Ga_i migration in wurtzite BeO (path: the lowest for long-range travel within one plane, charge +1) was studied in HSE06 (remark: a rival form or path lies close; not checked against measurements), where its migration volume (positive if pressure raises the barrier) equals 3.0 Å^3, its biaxial strain sensitivity of the activation energy for migration, (001) plane, tension positive equals 74 meV/%, its lower limit over orientations of the slope of hopping barrier versus tensile strain, uniaxial loading along [100] equals 2 meV/% and its max. dE_m/dε over orientations (uniaxial stress ∥ [100], tensile ε > 0) equals 64 meV/%.
Within HSE06, Li_i migration in rhombohedral LaAlO3 (path: the lowest for long-range travel, charge +1) (remark: rough, as the host's stress is far from linear; depends on the cell's size; not checked against measurements) is found to have a migration volume (positive if pressure raises the barrier) of 2.4 Å^3, a biaxial strain sensitivity of the activation energy for migration, (001) plane, tension positive of -149 meV/%, a lower limit over orientations of the slope of hopping barrier versus tensile strain, uniaxial loading along [100] of -258 meV/% and a max. dE_m/dε over orientations (uniaxial stress ∥ [100], tensile ε > 0) of 80 meV/%.
Be_i migration in theta-Al2O3 (space group C2/m, monoclinic) (path: the lowest for long-range travel along one line, charge +2) was studied in r²SCAN (remark: a rival form or path lies close; not checked against measurements), where its migration volume (positive if pressure raises the barrier) equals -0.7 Å^3, its biaxial strain sensitivity of the activation energy for migration, (001) plane, tension positive equals 126 meV/% and its strain sensitivity of the diffusion (migration) barrier, ∂Em/∂ε, uniaxial stress along [100], tension positive equals 110 meV/%.